Calculated properties

CaF2 (Fm-3m), S hopping between interstitial positions, path: the lowest for long-range travel, charge +2 / DFT-r2SCAN (remark: a rival form or path lies close; not checked against measurements) / migration volume ΔV_m = ∂E_m/∂P: 4.4 Å³ / rate of change of the diffusion barrier with equibiaxial tensile strain in the (001) plane, lowest value over orientations: -60 meV/% / highest slope of migration energy vs. tensile biaxial strain in the (001) plane among hop orientations: -17 meV/% / smallest signed change in migration barrier per unit tensile strain over all orientations, uniaxial stress along [110]: -97 meV/% / max. dE_m/dε over orientations (uniaxial stress ∥ [110], tensile ε > 0): 66 meV/%
cubic ZnS, As hopping between interstitial positions, path: the lowest for long-range travel, charge -1 / DFT-HSE06 (remark: a rival form or path lies close; not checked against measurements) / migration volume ΔV_m = ∂E_m/∂P: -4.0 Å³ / rate of change of the diffusion barrier with equibiaxial tensile strain in the (001) plane, lowest value over orientations: -37 meV/% / highest slope of migration energy vs. tensile biaxial strain in the (001) plane among hop orientations: 119 meV/% / smallest signed change in migration barrier per unit tensile strain over all orientations, uniaxial stress along [110]: -19 meV/% / max. dE_m/dε over orientations (uniaxial stress ∥ [110], tensile ε > 0): 87 meV/%